First-principles data

Co5Mn6Ge in Pmmm; r2SCAN; density 8.06 g/cm³; energy above competing phases 46 meV/atom; cohesive energy 4.10 eV/atom; states at Fermi level 0.33 per eV per atom
VO in Pmmn, temperature: 300, grain: 20, mass of: O, mass: 32.0; Boltzmann equation in the hybrid HSE06, with O's mass set to 32; mean width of the phonons, as a share of their frequency, at 300 K by the Boltzmann equation in HSE06, with one element's mass changed 0.40 %; share of the lattice thermal conductivity that is tunnelling between modes at 300 K by the Boltzmann equation in HSE06, with one element's mass changed 0.21 %; share of the heat-carrying phonons' scattering that is by four-phonon collisions at 300 K by the Boltzmann equation in HSE06, with one element's mass changed 11.5 %; free path beyond which half of the heat is carried at 300 K by the Boltzmann equation in HSE06, with one element's mass changed 40.2 nm
Rh3Ni8(31-2) surface in C2/m; r2SCAN; work function 4.92 eV
CaSnO3 in R-3, (01-12) surface; r2SCAN+rVV10; surface energy 1.31 J/m2
Ti3InN2 in P63/mmc; r2SCAN+DMFT at 600 K with no U on the anions; weight of the conductivity under 0.5 eV by DMFT, as a share of the bands' 101 %; daylight transmittance of a metal's 10 nm film by DMFT 26 %; solar absorptance of a flat surface by DMFT 40.4 %; absorption coefficient at 5000 nm by DMFT 24.7 per μm; reflectance at 5000 nm by DMFT 83 %; paramagnet's gap in DMFT's optics 0.0 eV
Sc2MgZn3 in P4/mmm; r2SCAN; net moment 0.00 μB/atom
SrPdAu4 in P-6m2; r2SCAN; volume 20.7 Å³/atom
RuScB2 in Pnma; linear response in r2SCAN; electron-phonon coupling λ 0.76
spinel Sc2CdSe4; r2SCAN; density 4.80 g/cm³; energy above competing phases -4 meV/atom; cohesive energy 4.38 eV/atom
OsLaSi3 in I4mm; r2SCAN; bulk modulus 123 GPa
HfMnCuS4 in Imma; r2SCAN (remark: the magnetic order is undecided); largest atomic moment 3.76 μB; magnetisation 0.00 T; size of the spin polarisation at Fermi level 0.00 %; lead of parallel spins over the best other order -2 meV per magnetic atom
Ni2Co15Ho2 in R-3m; r2SCAN; energy of formation -0.09 eV/atom